DFT results

Within DFT (PBEsol), CdAg(110) in Pm-3m (film 7.0 angstroms in thickness) (remark: doubtful) is found to have a DOS within ~0.2 eV of E_F of 0.368 states/eV per atom.

Within DFT (r2SCAN), the (101) surface of Zr2Ni in I4/mcm (8.0 Å film) is found to have a work function φ of 3.49 eV.

MgHg2 in I4/mmm was studied in DFT (PBE), where its formation energy per atom equals -0.13 eV/atom. In experiments on MgHg2 (I4/mmm), the formation enthalpy is -60.5 kJ/mol (298 K, Knudsen effusion mass spectrometry).

Within rSCAN, a neutral Si vacancy defect (Vac_Si) in Ge2SiN4 in I-42d (28-atom simulation cell, with respect to the elemental phases) (remark: doubtful: it includes the strain energy of another functional's geometry) is found to have an E_form of 10.61 eV.